Calculated properties

At the PBEsol on HSE06 geometries level, Cl on O's site next to Y on Zr's site in monoclinic ZrO2 (space group P21/c) (charge +1, spin 1/2, on the O site with 3 Zr at a mean 2.09 Å, about C1 symmetry, nucleus: Zr with 6 O at 2.02 to 2.30 Å and 1 Cl at 2.47 Å, 2.3 Å from the atom with the most spin) (remark: this charge is never the stable one) shows a quadrupolar coupling constant of ⁹¹Zr of 49.1 MHz and a Voronoi spin population of the atom of -0.006 electrons.